First-principles data

## Ag₂B₂S₃Se (P1)
r²SCAN results
mean electron mass: 0.76 m_e

## AlAs₃GaIn (Cm)
mBEEF results
mean electron mass: 0.07 m_e

## CsRbCa2AsSb (P4mm)
DFT-LDA results
mean electron mass: 0.20 m_e

## BaO₈P₂Ti (P-3m1)
GGA-PBEsol results
mean electron mass: 1.11 m_e

## Hg2PbSSe2 (P3m1)
HSE results
mean electron mass: 0.13 m_e

## Ge₂SSe₃ (C2)
r²SCAN results
mean electron mass: 0.85 m_e

## As₂BeCsK₂Rb (R3m)
r²SCAN results
mean electron mass: 0.29 m_e

## Sc2YAl3N6 (P3m1)
GGA-PBEsol results
remark: doubtful: the gap is so narrow that the bands may be inverted
mean electron mass: 0.34 m_e

## O₂S₃Sb₂Sr₂ (C2/m)
r²SCAN results
mean electron mass: 0.38 m_e

## Hg₃S₂Te₄Zn₃ (P3m1)
HISS results
mean electron mass: 0.09 m_e

## BeCd₃Se₂Te₂ (Pmm2)
TM results
mean electron mass: 0.12 m_e

## BiK₂Mg₂Sb (P4mm)
HSE results
mean electron mass: 0.12 m_e